Compound	Symmetry	Case	Method	Remark	Result
triclinic ordered NbMoS<sub>2.5</sub>Se<sub>1.5</sub>	P1, #1	Te dopant on a Se site (site 1 of 3), on 1 of 6 sublattice sites	r²SCAN	-	density of electronic states g(E) within roughly 0.4 eV on either side of the Fermi level 0.544 states/eV per atom
orthorhombic intermetallic Ti<sub>3</sub>AgCu<sub>4</sub>	Pmm2, #25	In dopant on an Ag site, on 1 of 4 sublattice sites	r2SCAN+rVV10	-	density of electronic states g(E) within roughly 0.4 eV on either side of the Fermi level 0.749 states/eV per atom
La2Pd3AgP4	P-4m2	neutral Pd-on-Ag antisite, 40-atom cell	optB86b-vdW	-	density of electronic states g(E) within roughly 0.4 eV on either side of the Fermi level 0.352 states/eV per atom
L12 Pt<sub>3</sub>Mn	Pm-3m, #221	Ni dopant on a Mn site, on 1 of 8 sublattice sites	r²SCAN	-	density of electronic states g(E) within roughly 0.4 eV on either side of the Fermi level 0.740 states/eV per atom; highest spin moment of any atom 3.986 μB
L12-ordered CuAu<sub>3</sub>	-	Cr dopant on an Au site, with 16.7% chromium	mBEEF	-	density of electronic states g(E) within roughly 0.4 eV on either side of the Fermi level 0.303 states/eV per atom; spin polarisation in the vicinity of the Fermi level -4.28 %; net magnetic moment of the simulation cell (spin only) 4.561 μB; highest spin moment of any atom 3.968 μB
cubic MgPtAs (magnesium platinum arsenide)	F-43m, #216	neutral Mg-on-Pt antisite, 48-atom supercell	PBEsol+SOC	-	density of electronic states g(E) within roughly 0.4 eV on either side of the Fermi level 0.403 states/eV per atom
cubic intermetallic TiNb<sub>3</sub>Al<sub>12</sub>	Im-3m, #229	-	HSE06	-	density of electronic states g(E) within roughly 0.4 eV on either side of the Fermi level 0.418 states/eV per atom
HfNbPt14	Cmmm	-	AM05	-	density of electronic states g(E) within roughly 0.4 eV on either side of the Fermi level 0.879 states/eV per atom
MnSn4	Fmmm	neutral O interstitial, 30-atom cell	optPBE-vdW	-	density of electronic states g(E) within roughly 0.4 eV on either side of the Fermi level 0.627 states/eV per atom; net magnetic moment of the simulation cell (spin only) 0.075 μB; highest spin moment of any atom 2.971 μB
(100) orthorhombic intermetallic TiCu<sub>2</sub> surface	Cmcm, #63	3.9 Å thick film	HISS	-	density of electronic states g(E) within roughly 0.4 eV on either side of the Fermi level 0.733 states/eV per atom
hexagonal Zr<sub>5</sub>Sb<sub>4</sub> (zirconium antimonide)	P6<sub>3</sub>/mcm, #193	Hf dopant on a Zr site (7-fold site), with 10% hafnium	SCAN	-	density of electronic states g(E) within roughly 0.4 eV on either side of the Fermi level 0.566 states/eV per atom
hexagonal intermetallic ScPtGa	P-6m2, #187	neutral Ga vacancy, 36-atom supercell	GGA-PBEsol	-	density of electronic states g(E) within roughly 0.4 eV on either side of the Fermi level 0.650 states/eV per atom
triclinic Sc<sub>5</sub>SbTe<sub>5</sub>	P-1, #2	neutral Te vacancy (site 3 of 3), 33-atom supercell	HSE06	-	density of electronic states g(E) within roughly 0.4 eV on either side of the Fermi level 0.376 states/eV per atom
Lu2AlGaC2	Pm	-	r2SCAN+SOC	-	density of electronic states g(E) within roughly 0.4 eV on either side of the Fermi level 0.108 states/eV per atom
SrMg4Zn	Pmma	Cd substituting for Mg (next to 6 Mg, 4 Sr and 2 Zn), 1 in 16	vdW-DF-cx	-	density of electronic states g(E) within roughly 0.4 eV on either side of the Fermi level 0.486 states/eV per atom
tetragonal V<sub>3</sub>W<sub>3</sub>N<sub>4</sub> (vanadium tungsten nitride)	P4mm, #99	neutral N vacancy (site 3 of 4), 40-atom supercell	GGA-PBEsol	-	density of electronic states g(E) within roughly 0.4 eV on either side of the Fermi level 0.510 states/eV per atom
tetragonal MgRu<sub>2</sub>Ge<sub>2</sub> (magnesium ruthenium germanide)	I4/mmm, #139	Li dopant on a Mg site, on 1 of 5 sublattice sites	GGA-PBEsol	-	density of electronic states g(E) within roughly 0.4 eV on either side of the Fermi level 0.477 states/eV per atom
tetragonal intermetallic ErCoGa<sub>5</sub>	P4/mmm, #123	-	GGA-PBEsol	doubtful	density of electronic states g(E) within roughly 0.4 eV on either side of the Fermi level 1.071 states/eV per atom
rhombohedral Hf<sub>7</sub>C<sub>3</sub> (hafnium carbide)	R-3m, #166	neutral Hf vacancy (site 2 of 4), 30-atom supercell	optB86b-vdW	-	density of electronic states g(E) within roughly 0.4 eV on either side of the Fermi level 0.686 states/eV per atom
monoclinic intermetallic Ir<sub>4</sub>AlIn<sub>2</sub>Sn<sub>3</sub>	P2/m, #10	-	GGA-PBEsol	-	density of electronic states g(E) within roughly 0.4 eV on either side of the Fermi level 0.360 states/eV per atom; mixing energy relative to Ir<sub>4</sub>In<sub>3</sub>Sn<sub>3</sub> and Ir<sub>4</sub>Al<sub>3</sub>Sn<sub>3</sub> in the P2/m structure -20.15 meV/atom
rhombohedral ordered Mg<sub>1.5</sub>Zn<sub>1.5</sub>La	R3m, #160	Ga dopant on a Zn site (site 1 of 3), on 1 of 12 sublattice sites	GGA-PBEsol	-	density of electronic states g(E) within roughly 0.4 eV on either side of the Fermi level 0.450 states/eV per atom
tetragonal intermetallic MgRhCu<sub>2</sub>	P4/mmm, #123	neutral Mg vacancy, 32-atom supercell	GGA-PBEsol	-	density of electronic states g(E) within roughly 0.4 eV on either side of the Fermi level 0.594 states/eV per atom
rhombohedral YLaPS	R3m, #160	Te dopant on a S site, on 1 of 7 sublattice sites	HISS	-	density of electronic states g(E) within roughly 0.4 eV on either side of the Fermi level 0.295 states/eV per atom
hexagonal YOs<sub>3</sub>B<sub>2</sub> (yttrium osmium boride)	P6/mmm, #191	-	BEEF-vdW	-	density of electronic states g(E) within roughly 0.4 eV on either side of the Fermi level 0.609 states/eV per atom
orthorhombic intermetallic CaYRhGa	Amm2, #38	-	HSE06	-	density of electronic states g(E) within roughly 0.4 eV on either side of the Fermi level 0.572 states/eV per atom
cubic intermetallic Co<sub>3</sub>Sn<sub>7</sub>	Im-3m, #229	Sb dopant on a Sn site (7-fold site), on 1 of 28 sublattice sites	HISS	-	density of electronic states g(E) within roughly 0.4 eV on either side of the Fermi level 0.261 states/eV per atom
TiPd2	I4/mmm	-	HSE12s	-	density of electronic states g(E) within roughly 0.4 eV on either side of the Fermi level 0.449 states/eV per atom
tetragonal intermetallic Mg<sub>2</sub>NiIn<sub>8</sub>	P4/mmm, #123	neutral Mg vacancy, 33-atom supercell	HSE06	-	density of electronic states g(E) within roughly 0.4 eV on either side of the Fermi level 0.350 states/eV per atom
trigonal intermetallic Ni<sub>3</sub>AuInBi	P3m1, #156	Cd dopant on an In site, on 1 of 6 sublattice sites	GGA-PBEsol	-	density of electronic states g(E) within roughly 0.4 eV on either side of the Fermi level 0.593 states/eV per atom
CoNi5S8	I-4m2	neutral S vacancy (next to 4 Ni), 28-atom cell	r²SCAN	-	density of electronic states g(E) within roughly 0.4 eV on either side of the Fermi level 0.516 states/eV per atom
rhombohedral palladium(II) hexafluoropalladate(IV) (PdF<sub>3</sub>)	R-3c, #167	neutral F vacancy, 32-atom supercell	LDA	-	density of electronic states g(E) within roughly 0.4 eV on either side of the Fermi level 0.570 states/eV per atom
orthorhombic V<sub>2</sub>MoB<sub>4</sub> (vanadium molybdenum boride)	Immm, #71	-	HSE12s	-	density of electronic states g(E) within roughly 0.4 eV on either side of the Fermi level 0.313 states/eV per atom